Calculated properties

r²SCAN gives Cu-doped Al Σ5 (310)[001] symmetric tilt grain boundary (fcc) (substituting on the most open Al site, one solute atom per 1.01 nm²) (remark: this method missed its lab check; the solute relaxes over 1 Å off that site) an E_seg vs. substitutional solute in bulk Al (E_seg < 0: segregation favored) of 0.28 eV.